crystal  symmetry  case  theory  remark  result
CaBi₂RuO₆  R3, No. 146  neutral F interstitial defect (Fᵢ), 30 atoms per supercell  r²SCAN  -  DOS within ~0.4 eV of EF 0.141 states/eV per atom; spin polarisation of the electronic states near the Fermi level -93.04 %; total spin moment ms of the cell 7 μB; maximum local spin moment 1.588 μB
La₂Ni₄SbAs₃  P4̄m2, No. 115  -  GGA-PBEsol  -  DOS within ~0.4 eV of EF 0.531 states/eV per atom
U₂Pt₂In  P4₂/mnm, No. 136  -  DFT-LDA  -  DOS within ~0.4 eV of EF 2.244 states/eV per atom; spin polarisation of the electronic states near the Fermi level 41.37 %; maximum local spin moment 1.408 μB
gamma-Nb₄N₃  I4/mmm, No. 139  Co at the Nb position (Co_Nb) (4-fold site), with 25% cobalt  r²SCAN  -  DOS within ~0.4 eV of EF 0.634 states/eV per atom
Ta₃Re₃S₁₁Cl  P1, No. 1  two dopants in close proximity  optB88-vdW  doubtful: the average over energy may be far from the value at the Fermi level itself, and can even change the other way  DOS within ~0.4 eV of EF 0.295 states/eV per atom
Pd4Au  Immm  neutral Pd-on-Au antisite, 35-atom cell  r2SCAN+SOC  -  DOS within ~0.4 eV of EF 1.514 states/eV per atom
Ti₃Ga₅  Pmmm, No. 47  neutral Ga vacancy (V_Ga) (site 1 of 4), 32 atoms per supercell  r2SCAN+SOC  -  DOS within ~0.4 eV of EF 0.526 states/eV per atom
KBa3Nb4O12  P4/mmm  N substituting for O (site 3 of 3), 1 in 24  SCAN+rVV10  -  DOS within ~0.4 eV of EF 0.209 states/eV per atom
Mn15VB16  P1  -  HSE  -  DOS within ~0.4 eV of EF 0.258 states/eV per atom; spin polarisation of the electronic states near the Fermi level -13.56 %; maximum local spin moment 2.996 μB
Nb₃Fe₇CoAl  P3m1, No. 156  -  HSE  not the ground state  DOS within ~0.4 eV of EF 0.427 states/eV per atom; spin polarisation of the electronic states near the Fermi level 24.70 %; maximum local spin moment 3.026 μB
Ca2Ir2O7  I41/amd  -  SCAN+rVV10  -  DOS within ~0.4 eV of EF 0.676 states/eV per atom
Zr5Ti5Ge6  Amm2  As substituting for Ge (site 1 of 4), 1 in 12  BEEF-vdW  -  DOS within ~0.4 eV of EF 0.670 states/eV per atom
Pd8InAl2  P-1  neutral Pd vacancy (next to 1 Al, 2 In and 9 Pd), 33-atom cell  r²SCAN  -  DOS within ~0.4 eV of EF 0.381 states/eV per atom
PtSe₂  Pnma, No. 62  -  MS1  -  DOS within ~0.4 eV of EF 0.317 states/eV per atom
TiWCoPt  Pmmm  -  HSE  -  DOS within ~0.4 eV of EF 0.632 states/eV per atom
Sr₃Cu₂Zn₂As₄  P3̄m1, No. 164  -  r2SCAN+rVV10+SOC  -  DOS within ~0.4 eV of EF 0.051 states/eV per atom
Ta₅Nb₆Pd  Immm, No. 71  -  HSE  -  DOS within ~0.4 eV of EF 0.798 states/eV per atom
beta-NiAl  -  Ir at the Al position (Ir_Al), 1-in-16 replacement  GGA-PBEsol  -  DOS within ~0.4 eV of EF 0.448 states/eV per atom
Hf₂TiGe₂  P4/mbm, No. 127  neutral Hf vacancy (V_Hf), 30 atoms per supercell  optB88-vdW  -  DOS within ~0.4 eV of EF 0.821 states/eV per atom
MnFe₂Co₉  P4/mmm, No. 123  -  GGA-PBEsol  -  DOS within ~0.4 eV of EF 1.288 states/eV per atom; spin polarisation of the electronic states near the Fermi level -27.62 %; polycrystalline shear modulus in the Voigt-Reuss-Hill approximation 110.0 GPa; Young's modulus E in the Hill approximation 284.6 GPa; single-crystal elastic constant C11 432.9 GPa; single-crystal elastic constant C12 80.08 GPa
Ca2GaGeAs  P21/m  P substituting for Ge, 1 in 6  GGA-PBEsol  doubtful: it relaxed to a cell whose proportions differ from the given one's by over 8%  DOS within ~0.4 eV of EF 0.223 states/eV per atom
W₂CoPt₄Cu  Pmmm, No. 47  Au at the Cu position (Au_Cu), 1-in-4 replacement  GGA-PBEsol  -  DOS within ~0.4 eV of EF 1.197 states/eV per atom; total spin moment ms of the cell 0.002 μB; maximum local spin moment 1.357 μB
La₂Ni₄GeSb₃  P4̄m2, No. 115  Si at the Sb position (Si_Sb) (4-fold site), 1-in-12 replacement  r2SCAN+rVV10  -  DOS within ~0.4 eV of EF 0.503 states/eV per atom
La₂Ir₄GaSi₃  P4̄m2, No. 115  -  HSE  -  DOS within ~0.4 eV of EF 0.454 states/eV per atom
MgLaRh4  F-43m  neutral Mg-on-La antisite, 24-atom cell  LAK  -  DOS within ~0.4 eV of EF 0.781 states/eV per atom
HfSnS₂Te₂  P3̄m1, No. 164  -  DFT-LDA  doubtful  DOS within ~0.4 eV of EF 0.227 states/eV per atom
V₄CrMn  P4/mmm, No. 123  -  HSE  -  DOS within ~0.4 eV of EF 0.647 states/eV per atom
La₂Au₄GaSi₃  P4̄m2, No. 115  neutral Au vacancy (V_Au) (site 3 of 3), 30 atoms per supercell  HISS  -  DOS within ~0.4 eV of EF 0.307 states/eV per atom
HfSe3  P21/m  Au substituting for Hf, 1 in 8  r2SCAN+rVV10  -  DOS within ~0.4 eV of EF 0.197 states/eV per atom
Mg₄Zn₃  P6/mmm, No. 191  -  r²SCAN  -  DOS within ~0.4 eV of EF 0.293 states/eV per atom
Pt₃In₂  P6₃/mmc, No. 194  -  HSE  doubtful  DOS within ~0.4 eV of EF 0.156 states/eV per atom
Y₂AgGa₉  P4/mmm, No. 123  neutral Ga vacancy (V_Ga) (site 2 of 4), 24 atoms per supercell  HSE  -  DOS within ~0.4 eV of EF 0.318 states/eV per atom